Simulation summary

| formula | symmetry | method | result |
|---|---|---|---|
| nickel palladium phosphide NiPdP | P$\bar{6}$2m | r2SCAN | unscreened plasma frequency 4.0 eV; Fermi velocity v$_F$ (rms) 0.34 ×10⁶ m/s; N(E$_F$) for both spins 0.65 per eV per atom; λ$_{ep}$ 0.59; electron-phonon coupling parameter for transport 0.63; phonon energy ħω where cumulative λ$_{tr}$(ω) reaches λ$_{tr}$/2 13 meV |
| tetragonal SmAg2Si2 | I4/mmm, No. 139 | r2SCAN | unscreened plasma frequency 4.4 eV; Fermi velocity v$_F$ (rms) 0.85 ×10⁶ m/s; N(E$_F$) for both spins 0.19 per eV per atom; λ$_{ep}$ 0.20; electron-phonon coupling parameter for transport 0.21; phonon energy ħω where cumulative λ$_{tr}$(ω) reaches λ$_{tr}$/2 14 meV |
| niobium phosphide Nb$_7$P$_4$ | C2/m | PBEsol | unscreened plasma frequency 2.6 eV; Fermi velocity v$_F$ (rms) 0.27 ×10⁶ m/s; N(E$_F$) for both spins 0.53 per eV per atom; λ$_{ep}$ 0.54; electron-phonon coupling parameter for transport 0.54; phonon energy ħω where cumulative λ$_{tr}$(ω) reaches λ$_{tr}$/2 21 meV |
| rammelsbergite (NiAs2) | Pnnm | r2SCAN | unscreened plasma frequency 4.1 eV; Fermi velocity v$_F$ (rms) 0.50 ×10⁶ m/s; N(E$_F$) for both spins 0.43 per eV per atom; λ$_{ep}$ 0.23; electron-phonon coupling parameter for transport 0.28; phonon energy ħω where cumulative λ$_{tr}$(ω) reaches λ$_{tr}$/2 20 meV |
| ThMg$_2$ intermetallic | Fd$\bar{3}$m | PBEsol + SOC | unscreened plasma frequency 3.3 eV; Fermi velocity v$_F$ (rms) 0.37 ×10⁶ m/s; N(E$_F$) for both spins 0.77 per eV per atom; λ$_{ep}$ 0.48; electron-phonon coupling parameter for transport 0.47; phonon energy ħω where cumulative λ$_{tr}$(ω) reaches λ$_{tr}$/2 7.0 meV |
| ErNiGa intermetallic | Pnma | r2SCAN | ω$_p$ (E ∥ a) 3.7 eV; ω$_p$ (E ∥ b) 4.2 eV; plasma energy along the c axis 2.9 eV |
| barium lanthanum telluride BaLa$_2$Te$_3$ | P$\bar{3}$m1 | PBEsol + SOC | unscreened plasma frequency 3.0 eV; Fermi velocity v$_F$ (rms) 0.48 ×10⁶ m/s; logarithmic average phonon frequency ω$_{log}$ 9.9 meV; λ-weighted rms phonon frequency √⟨ω²⟩ 11 meV; λ⟨ω²⟩ 36 meV²; phonon energy at which the cumulative electron-phonon coupling λ(ω) reaches half its total 10 meV |
| yttrium nickel silicide YNi$_4$Si | Cmmm | r2SCAN | ω$_p$ (E ∥ a) 3.9 eV; ω$_p$ (E ∥ b) 5.1 eV; plasma energy along the c axis 4.3 eV |
| tantalum germanide Ta$_2$Ge | I4/mcm | r2SCAN | unscreened plasma frequency 3.8 eV; Fermi velocity v$_F$ (rms) 0.40 ×10⁶ m/s; N(E$_F$) for both spins 0.58 per eV per atom; λ$_{ep}$ 0.68; electron-phonon coupling parameter for transport 0.70; phonon energy ħω where cumulative λ$_{tr}$(ω) reaches λ$_{tr}$/2 12 meV |
| titanium niobium silicide Ti$_2$NbSi$_2$ | P4/mbm | r2SCAN | ω$_p$ (E ∥ a) 3.3 eV; plasma energy along the c axis 3.9 eV |
| D023-ZrGa3 | I4/mmm | r2SCAN | unscreened plasma frequency 4.9 eV; Fermi velocity v$_F$ (rms) 0.87 ×10⁶ m/s; logarithmic average phonon frequency ω$_{log}$ 16 meV; λ-weighted rms phonon frequency √⟨ω²⟩ 18 meV; λ⟨ω²⟩ 92 meV²; phonon energy at which the cumulative electron-phonon coupling λ(ω) reaches half its total 17 meV |
| Hf | P6/mmm | r2SCAN | ω$_p$ (E ∥ a) 3.6 eV; plasma energy along the c axis 3.4 eV |